First-principles data

Formula & Symmetry & Functional & Imaginary part of the interband dielectric function at 3 eV & Imaginary part of the interband dielectric function at 5 eV \\
\hline
HfRhAs & Pnma & DFT (r2SCAN) & 17 & 9.4 \\